Calculated properties

At the PBEsol level, tetragonal WRuO4 (#113) shows a K0 of 290 GPa.
At the PET-OMAD-S (machine-learned potential) level, cubic Si3As4 (#215) shows a K0 of 61 GPa.
At the GFN1-xTB (tight binding) level, zincblende Si0.5Ge0.5 shows a K0 of 76 GPa.
According to Stillinger-Weber (force field), Cd2Hg2ZnTe5 (R3m) has a K0 of 45 GPa.
According to SevenNet-0 (machine-learned potential), tetragonal CdAg5In2 (#139) has a K0 of 75 GPa.
At the PET-OMat-S (machine-learned potential) level, monoclinic RbKRe4As4 (#12) (remark: doubtful: it relaxed to a cell whose proportions differ from the given one's by over 8%) shows a K0 of 75 GPa.
According to MACE-MPA-0 (machine-learned potential), monoclinic Ti4CrMoN6 (#12) has a K0 of 253 GPa.
According to PET-OMat-S (machine-learned potential), rhombohedral Sn3PtSe2S6 (#166) has a K0 of 39 GPa.
At the PBE level, monoclinic ordered Ge1.5Si1.5N4 (#9) shows a K0 of 190 GPa.
At the CHGNet 0.3.0 (machine-learned potential) level, rhombohedral Ca6CoNiTi2O12 (#155) shows a K0 of 104 GPa.
At the LDA level, cubic Li2BaCaH6 (#225) shows a K0 of 50 GPa.
At the rigid-ion Morse (force field) level, monoclinic ordered Sn0.5Si0.5O2 (#4) (remark: doubtful: it relaxed to a cell whose proportions differ from the given one's by over 8%) shows a K0 of 23 GPa.
At the PET-OMat-S (machine-learned potential) level, trigonal ordered Sn0.2Si0.8C (#156) shows a K0 of 179 GPa.
At the LDA level, monoclinic SnGeS3Se (#12) shows a K0 of 49 GPa.
At the SevenNet-l3i5 (machine-learned potential) level, tetragonal Ba2CaPbO (#123) shows a K0 of 36 GPa.
According to PET-OMat-S (machine-learned potential), MnFe5 (P-3m1) has a K0 of 146 GPa.